| compound | case | method | Sn(central)–O(leaving) Wiberg index | q$_{IAO}$(central Sn) [e] | leaving O atom charge (IAO) [e] |
|---|---|---|---|---|---|
| first intermediate in the aqueous cleavage of the Sn-O bond of SnF3-OSi(OH)3 (a cluster model of a silicate of Sn) by HF | 3 further explicit waters, etchant at 1 mol/L, a path on which the metal first binds the new group; at this point: with the bond whole and a new group other than water on the metal | ωB97M-V/SMD//B3LYP-D4 | 0.54 | 2.12 | -1.05 |